Calculated properties

Compound, Space group, System, Theory, Remark, Result
Mn2IrO4, Imma, "Imma ordering, 62% unlike pairs", BLYP, not the ground state, net magnetic moment μ 1.04 μB per atom
WCl6, R-3, -, HSE06+D3, doubtful, conduction-band effective mass 1.35 m₀
Ni3AgSn2Sb, Cm, -1.5% biaxial strain in the (100) plane, r²SCAN, -, density of electronic states g(E) within roughly 0.2 eV on either side of the Fermi level 0.437 states/eV per atom; strain energy 3.990 meV atom⁻¹; direction-averaged in-plane stress σ_ip (positive for tension) -2.357 GPa
Al7PAs2Sb4, R3m, at p = 6 GPa, evGW0@PBEsol, -, computed smallest valence-to-conduction band gap at the same k-point 1.322 eV
SbS, F-43m, -, OFR2, doubtful: it includes the strain energy of another functional's geometry, energy difference ΔE with respect to the P-3m1 phase 552.4 meV atom⁻¹
Au2Ag2Ga, P4/mbm, -, GGA-PBEsol, doubtful: two programs disagree under PBEsol, real refractive index (193 nm) 1.226
WCoFe6, Fmmm, -, HSE, doubtful: it relaxed to a cell whose proportions differ from the given one's by over 8%, ΔH_f 0.19 eV/atom
Cu2SiSe3, Cm, -, GGA-PBEsol, doubtful: it relaxed to a cell whose proportions differ from the given one's by over 8%, atomic volume 20.5 Å³ per atom
Hf4MgN2Te, P-6m2, -, SevenNet-0 (machine-learned potential), -, atomic volume 17.2 Å³ per atom
L12 PtNi3, Pm-3m, spins alternating (111) planes, HSE, -, density of electronic states g(E) within roughly 0.4 eV on either side of the Fermi level 0.318 states/eV per atom; maximum site-projected spin moment 0.876 μB
PdAuGa2, P4/mmm, -, GGA-PBEsol, without LO-TO splitting, highest-frequency Γ mode without LO–TO splitting 185 cm^-1
Mg4CdHgZn2Se8, Pm, -, GGA-PBEsol, -, atomic volume 25.8 Å³ per atom
Hg2Zn5S7, I-4m2, -, optB88-vdW, doubtful: it includes the strain energy of another functional's geometry, ΔH_f -0.71 eV/atom
TaW4Cr4, I4/mmm, at 12 GPa, r²SCAN, -, density of electronic states g(E) within roughly 0.2 eV on either side of the Fermi level 0.492 states/eV per atom
Al3PAs2, I-4m2, -, PBE0, -, computed E_g 2.90 eV
ZrTiGeSi3, C2, uniaxially strained by +1.2% along [001], revTPSS, -, density of electronic states g(E) within roughly 0.2 eV on either side of the Fermi level 0.363 states/eV per atom